Computed values

SiGe (F-43m) with Se on 1.56% of the Si sites (3.7×10²⁰ cm⁻³), ordered alloy, periodic array of neutral dopants, at the undoped r2SCAN lattice, site symmetry -43m, no spin-orbit coupling by TASK on r2SCAN geometries (remark: not checked against measurements; its carriers are neither clearly free nor bound) → conduction band energy at the L point with respect to the CBM in the pristine host 0.541 eV